DFT results

AlAgCu (space group Imma, no. 74) by EAM (force field) => shear modulus (Hill average) 27.18 GPa, Young's modulus (Hill average) 74.80 GPa
Ag2H2OS (space group Pm) by PBE+U (remark: doubtful: it relaxed to a cell whose proportions differ from the given one's by over 8%) => volume 15 Å³/atom